## CsMoO2F3 (#74)
HSE results
magnetization M: 0.00 μ_B/atom

## NaYGeSe4 (#11)
r²SCAN results
magnetization M: 0.00 μ_B/atom